{"compound": "Ti2HfCN2", "space_group": "P3m1", "system": "(0001) biaxial strain, ε = +1%", "method": "SevenNet-l3i5 (machine-learned potential)", "strain energy per atom [meV/atom]": 3.077, "average in-plane normal stress (+ tensile, − compressive) [GPa]": 4.606}